bismuth tin sulfide Bi₂SnS₄ in R3̄m, No. 166, (0001) surface plane
functional: r²SCAN+rVV10
ionization energy: 6.17 eV